Calculated properties

interstitial O near the interface of amorphous Al2O3 on amorphous In3GaZn2O8, 2.4 Å into the amorphous In3GaZn2O8 from interface 1, bonded to 2 Ga + 1 O at charge +2, bonded to 2 Ga + 1 Zn at charge -2 by HSE06 (remark: one site in one model; its depth differs with its charge; this method missed its lab check) -> 17O isotropic hyperfine interaction at the main spin-bearing atom, charge state -1 -72.7 MHz
Zn substituting for Hf near the a-HfO$_{2}$/a-InGaZn$_{4}$O$_{7}$ interface, 7-coordinated site (all O) in amorphous HfO$_{2}$, 1.0 Å away from interface 2 by HSE06 (remark: one site in one model; this method missed its lab check) -> 17O isotropic hyperfine interaction at the main spin-bearing atom, charge state -1 -97.2 MHz
interstitial-type O defect near the interface of an orthorhombic Hf$_{0.5}$Zr$_{0.5}$O$_{2}$(100) layer on non-crystalline SiO$_{2}$, 0.4 Å into the orthorhombic Hf0.5Zr0.5O2 from interface 1, bonded to 1 Hf + 2 O at charge +2, bonded to 1 Hf + 1 Si + 1 Zr at charge -2 by HSE06 (remark: one site in one model; its depth differs with its charge; this method missed its lab check) -> 17O isotropic hyperfine interaction at the main spin-bearing atom, charge state +1 -48.9 MHz